First-principles data

| Formula | Symmetry | Case | Functional | Remark | CQ(³³S) [MHz] | Spin-up minus spin-down electron count in the atom's Voronoi cell [electrons] |
|---|---|---|---|---|---|---|
| w-aluminium nitride | - | S_{N}–Hf_{Al}, charge 0, spin 1, about C3v symmetry, nucleus: S with 3 Al at 2.19 Å and 1 Hf at 2.40 Å, part of the defect, 2.4 Å from the atom with the most spin | DD-PBE0 on HSE06 geometries | - | 2.61 | 0.176 |
| beta-gallium sesquioxide | C2/m | V_{O}–S_{O}, charge +1, spin 1/2, on the O site with 3 Ga at a mean 1.91 Å and the O site with 3 Ga at a mean 1.91 Å, about C1 symmetry, nucleus: S with 3 Ga at 2.19 to 2.37 Å, part of the defect, 2.78 Å from the atom with the most spin | DD-PBE0 on HSE06 geometries | this charge is never the stable one | 6.27 | 0.074 |